r2SCAN+rVV10 predicts that Na2CuP(100) surface [Cmcm] has an ionization energy of 2.36 eV.

r²SCAN predicts that the (001) surface of YSb3S6 [P21/m] has an ionization energy of 6.00 eV.

r²SCAN predicts that magnesium orthotellurate(11-20) surface [R-3] has an ionization energy of 5.78 eV.

r2SCAN+rVV10 gives Ca2HgAs2(130) surface [Cmc2_1] an ionization energy of 3.63 eV.

r²SCAN predicts that Al4SiC4(011) surface [Pnma] has an ionization energy of 4.26 eV.

r2SCAN+rVV10 gives the (1-10) surface of (C4H4N2)(C2I2) [P-1] an ionization energy of 5.69 eV.

r²SCAN predicts that Ba2Ir3O8(100) surface [C2/m] has an ionization energy of 1.64 eV.

r²SCAN predicts that Cd2Si2As3P(101) surface [C2] has an ionization energy of 5.39 eV.

r²SCAN gives dipotassium imidodisulfate(100) surface [C2/c] an ionization energy of 6.15 eV.

r2SCAN+D4 gives P4O7Se(01-1) surface [P-1] an ionization energy of 6.65 eV.

r2SCAN+rVV10 predicts that Sr2P4O12·6H2O(010) surface [P-1] has an ionization energy of 7.12 eV.

r²SCAN predicts that Zn3MnS4(11-20) surface [P3m1] has an ionization energy of 6.05 eV.

r2SCAN+rVV10 gives the (0001) surface of CdI2-type MgI2 [P-3m1] an ionization energy of 6.72 eV.

r²SCAN predicts that ilmenite silver antimonate(0001) surface has an ionization energy of 5.60 eV.

r²SCAN gives the (111) surface of In3GaO6 [Ia-3] an ionization energy of 6.41 eV.

r2SCAN+rVV10 gives the (11-1) surface of Tl2Sn2S5 [C2/c] an ionization energy of 5.70 eV.

r²SCAN gives Zn2SeS(11-20) surface [R3m] an ionization energy of 6.07 eV.

r2SCAN+rVV10 gives In2GeTe(110) surface [I-42d] an ionization energy of 4.81 eV.

r²SCAN predicts that Ca2SF2(01-11) surface [P-3m1] has an ionization energy of 5.10 eV.

r2SCAN+rVV10 gives ZnAlSbTe(11-20) surface [P3m1] an ionization energy of 5.05 eV.

r²SCAN predicts that SrTiN2(001) surface [P4/nmm] has an ionization energy of 2.64 eV.

r²SCAN gives KMgP(0001) surface [P6_3/mmc] an ionization energy of 1.76 eV.

r2SCAN+rVV10 gives HgCd4Te5(11-20) surface [R3m] an ionization energy of 5.40 eV.

r²SCAN gives the (010) surface of ZnBeGe2N4 [Pc] an ionization energy of 5.65 eV.